formula & symmetry & theory & result \\
\hline
tetragonal ScAlGe$_2$ & P4/mmm & r2SCAN & states at the Fermi level per eV per atom of its element (Sc 3d) 0.58; states at the Fermi level per eV per atom of its element (Al 3p) 0.20; states at the Fermi level per eV per atom of its element (Ge 4s) 0.082; states at the Fermi level per eV per atom of its element (Ge 4p) 0.35 \\
orthorhombic ordered BaGa$_{1.5}$Al$_{0.5}$ & Fmmm & r2SCAN & states at the Fermi level per eV per atom of its element (Ba 5d) 0.56; states at the Fermi level per eV per atom of its element (Ga 4s) 0.005; states at the Fermi level per eV per atom of its element (Ga 4p) 0.57; states at the Fermi level per eV per atom of its element (Al 3p) 0.54 \\